Crystal; Space group; Case; Theory; Result
tetragonal PbTiO3; P4mm; Te substituting for Ti, 1 in 8; HSE06; "unit-cell edge length a 3.861 Å; unit-cell parameter c 4.706 Å; mean distance between the dopant and its 5 nearest neighbours 2.063 Å; relative change in mean atomic volume 3.362 %"
copper bismuth phosphide (Cu4BiP10); R3m, No. 160; -; r²SCAN; "unit-cell edge length a 7.332 Å; unit-cell parameter c 17.77 Å"
Hf-V-Pt compound Hf2V3Pt; R-3m, No. 166; -; r²SCAN; "unit-cell edge length a 5.082 Å; unit-cell parameter c 13.09 Å"
LiNbO2; P63/mmc; Al substituting for Nb, 1 in 8; r²SCAN; "unit-cell edge length a 2.896 Å; unit-cell parameter c 10.36 Å; mean distance between the dopant and its 6 nearest neighbours 2.018 Å; relative change in mean atomic volume -1.200 %"